Simulation summary

1. monoclinic KLaTiS4 [P2_1/m, No. 11]: r2SCAN+rVV10 Bader partial charge averaged over K sites 0.85 e, Bader partial charge averaged over La sites 1.94 e, Bader partial charge averaged over Ti sites 1.77 e, Bader partial charge averaged over S sites -1.14 e
2. tetragonal Sc5Cu3 [P4/mmm, No. 123]: r2SCAN ħω_p 3.02 eV, rms band velocity at the Fermi level 2.94 ×10⁵ m/s, resistivity–mean free path product (ρλ) 17.0 ×10⁻¹⁶ Ω m², min. plasma freq. 2.35 eV, max. plasma freq. 3.31 eV, ρλ along the most favorable axis 15.0 ×10⁻¹⁶ Ω m²
3. orthorhombic LaGe [Cmcm, No. 63]: r2SCAN magnitude of the Ge quadrupole coupling constant 51.6 MHz, maximum germanium nuclear quadrupole resonance (NQR) frequency 8.45 MHz
4. Rh2Pd13 [P-1]: r2SCAN Bader partial charge averaged over Rh sites 0.15 e, Bader partial charge averaged over Pd sites -0.02 e
5. tetragonal YSc4Pt5 [P4/mmm, No. 123]: r2SCAN hyperbolic spectral bandwidth Δ(ħω) 0.00 eV, interband ε2 averaged over 800–2500 nm 29
6. monoclinic RbV2Br6 [C2/m, No. 12]: r2SCAN+U+rVV10 elastic tensor component C46 -4.4 GPa
7. tetragonal SrZnO2 [I-42d, No. 122]: r2SCAN main component Vzz of the EFG tensor at Sr 10.3 ×10²¹ V/m², Sr quadrupolar asymmetry parameter ηQ 0.00, magnitude of the Sr quadrupole coupling constant 76.1 MHz, maximum strontium nuclear quadrupole resonance (NQR) frequency 12.7 MHz, main component Vzz of the EFG tensor at Zn 6.65 ×10²¹ V/m², Zn quadrupolar asymmetry parameter ηQ 0.00
8. orthorhombic Pt2GaSi [Pmmn, No. 59]: r2SCAN imaginary part of the interband dielectric function at 0.5 eV 38, imaginary part of the interband dielectric function at 0.75 eV 16, imaginary part of the interband dielectric function at 1 eV 8.2, imaginary part of the interband dielectric function at 1.25 eV 8.9, imaginary part of the interband dielectric function at 1.5 eV 12, imaginary part of the interband dielectric function at 2 eV 15
9. monoclinic K3Hg2IrO6 [C2/m, No. 12]: r2SCAN size of the spin moment per iridium atom with spin-orbit interaction included 0.74 Bohr magnetons
10. Fr2Pu2O7 [C2/m]: r2SCAN shifted to the HSE06 gap calculated onset–gap separation (E_onset − E_gap) 0.00 eV, threshold energy for direct absorption of 10 per micrometer 2.34 eV, α at 589 nm (direct transitions only) 0.00 per μm, theoretical maximum power conversion efficiency of a 0.5 μm thick solar cell from direct absorption 16.2 %
11. AuInAl [P4/nmm]: r2SCAN nearest-neighbour bond length d(Au–Al) 2.59 Å, nearest-neighbour bond length d(Au–In) 2.85 Å
12. monoclinic C11H16ClN5O2 [Cc, No. 9]: r2SCAN + spin-orbit coupling magnitude of the valence-band spin splitting 0.00 meV, conduction-band spin splitting 1 meV
13. cubic Tl3O4 [Fd-3m, No. 227]: r2SCAN unscreened free-electron (Drude) plasma energy 3.04 eV, lowest plasmon frequency 1.08 eV, optical transparency window width ΔE above the plasmon 0.00 eV, solar absorptance of an opaque sample 72 %, light transmittance τv of a 10 nm layer 84 %, interband ε2 averaged over 800–2500 nm 1.7
14. orthorhombic Y6Zn5Al [Cmmm, No. 65]: r2SCAN reflectance at a wavelength of 450 nm 52 %, reflectance at a wavelength of 550 nm 51 %, reflectance at a wavelength of 633 nm 51 %, reflectance at a wavelength of 650 nm 51 %
15. tetragonal La2Ir5AlB2 [P4/mbm, No. 127]: r2SCAN small-sphere absorption in water over the 400–700 nm range 12 μm²/μm³, small-sphere absorption in water over the 700–1350 nm range 5.9 μm²/μm³
16. rhombohedral La2Cu5Al12 [R-3m, No. 166]: r2SCAN imaginary part of the interband dielectric function at 0.5 eV 140, imaginary part of the interband dielectric function at 0.75 eV 82, imaginary part of the interband dielectric function at 1 eV 52, imaginary part of the interband dielectric function at 1.25 eV 44, imaginary part of the interband dielectric function at 1.5 eV 45, imaginary part of the interband dielectric function at 2 eV 28
17. orthorhombic Nb2As [Pmma, No. 51]: r2SCAN average atomic basin volume of niobium from Bader analysis 16.0 Å3, average atomic basin volume of arsenic from Bader analysis 19.4 Å3
18. orthorhombic Mg2Au2Zn [Immm, No. 71]: r2SCAN color coordinate L* 84, CIELAB a* 2, yellowness (b*) -5, C*ab 6
19. triclinic LaNiO2(O2) [P-1, No. 2]: r2SCAN+U bulk elastic modulus 111 GPa
20. MgPtAu2O4 [P2/m]: r2SCAN hole effective mass along b 0.21 mₑ, valence-band hole effective mass at an angle of 2° to a 0.51 mₑ, hole effective mass at 2° from the normal to the ab plane 1.6 mₑ
21. rhombohedral TaNb(PO4)3 [R3c, No. 161]: HSE06 calculated Eg 1.58 eV
22. monoclinic CaIn2Si2O8 [P2_1/c, No. 14]: r2SCAN shifted to the HSE06 gap n (λ = 589 nm, E at 12° to a) 1.66, refractive index at 12° from [001] at a wavelength of 589 nm 1.68, refractive index along the b axis at 589 nm 1.70
23. orthorhombic RbRhUS3 [Cmcm, No. 63]: HSE06 calculated Eg 0.00 eV
24. triclinic C18H20Cu2I2N2O4S2 [P-1, No. 2]: r2SCAN+rVV10 elastic tensor component C44 15.9 GPa, elastic tensor component C55 7.7 GPa, elastic tensor component C66 7.1 GPa, elastic tensor component C14 -2.1 GPa, elastic tensor component C15 -0.8 GPa, elastic tensor component C16 1.1 GPa